First-principles data

SrCdAsF [P4/nmm] by r2SCAN+rVV10 => density ρ 5.88 g/cm^3, decomposition energy ΔE_d (compound minus competing phases) 16 meV per atom, crystal binding energy relative to isolated atoms 3.89 eV/atom
Ti3NbC3H [R3m] by DFT (r2SCAN) => density ρ 5.48 g/cm^3, decomposition energy ΔE_d (compound minus competing phases) 4 meV per atom, crystal binding energy relative to isolated atoms 6.59 eV/atom, total DOS at the Fermi energy 0.19 per eV per atom
B5CoTa3 [R32, no. 155] by DFT (r2SCAN) => density ρ 12.30 g/cm^3, decomposition energy ΔE_d (compound minus competing phases) 70 meV per atom, crystal binding energy relative to isolated atoms 7.27 eV/atom, total DOS at the Fermi energy 0.24 per eV per atom
N5Sn2Ti10 [I4/mmm, no. 139] by DFT (r2SCAN) => density ρ 5.83 g/cm^3, decomposition energy ΔE_d (compound minus competing phases) 50 meV per atom, crystal binding energy relative to isolated atoms 5.86 eV/atom, total DOS at the Fermi energy 0.62 per eV per atom
Ga6GeP8Zn [P-42m, no. 111] by DFT (r2SCAN) => density ρ 4.14 g/cm^3, decomposition energy ΔE_d (compound minus competing phases) 4 meV per atom, crystal binding energy relative to isolated atoms 3.55 eV/atom
BeP2Zn2 [P42/nmc, no. 137] by DFT (r2SCAN) => density ρ 4.07 g/cm^3, decomposition energy ΔE_d (compound minus competing phases) 57 meV per atom, crystal binding energy relative to isolated atoms 2.94 eV/atom
BiHf2O8Y [P1, no. 1] by DFT (r2SCAN) => density ρ 8.77 g/cm^3, decomposition energy ΔE_d (compound minus competing phases) 35 meV per atom, crystal binding energy relative to isolated atoms 6.46 eV/atom
Cd4F4Pb3Te5 [P-4m2, no. 115] by r2SCAN+rVV10 => density ρ 6.88 g/cm^3, decomposition energy ΔE_d (compound minus competing phases) 51 meV per atom, crystal binding energy relative to isolated atoms 3.14 eV/atom
TlGaO3 [P63/mmc] by r2SCAN+rVV10 => density ρ 8.79 g/cm^3, crystal binding energy relative to isolated atoms 4.26 eV/atom
Sc2B2O [P63/mmc] by DFT (r2SCAN) => density ρ 4.07 g/cm^3, decomposition energy ΔE_d (compound minus competing phases) 18 meV per atom, crystal binding energy relative to isolated atoms 6.51 eV/atom, total DOS at the Fermi energy 0.28 per eV per atom
MnN3Nb3 [Pm-3m, no. 221] by DFT (r2SCAN) => density ρ 7.64 g/cm^3, decomposition energy ΔE_d (compound minus competing phases) 195 meV per atom, crystal binding energy relative to isolated atoms 6.22 eV/atom, total DOS at the Fermi energy 0.27 per eV per atom
In2PtSr [Cmcm, no. 63] by DFT (r2SCAN) => density ρ 8.65 g/cm^3, decomposition energy ΔE_d (compound minus competing phases) -33 meV per atom, crystal binding energy relative to isolated atoms 3.87 eV/atom, total DOS at the Fermi energy 0.41 per eV per atom